DFT results

- monoclinic Pd2Ni2GeSi3 [Pm], (001) biaxial strain, ε = +1%: BLYP density of states within about 0.2 eV of the Fermi energy 0.311 states/eV per atom
- orthorhombic WMo3S8 [Pmm2], P = 1.5 GPa: PBE+D3(BJ) lattice parameter a 3.136 Å, unit cell dimension b 11.87 Å, unit-cell edge length c 5.433 Å, density 5.977 g cm⁻³, mean nearest-neighbour distance 2.395 Å, shortest bond length from S to its first coordination sphere 2.394 Å
- Mg2YNbO6 [Cc]: DFT (PBE) (remark: doubtful) CBM effective mass 4.43 m_e
- monoclinic TiSi2O6 [C2]: DFT (PBEsol) Ti-site bond length averaged over the 4 nearest neighbours 1.804 Å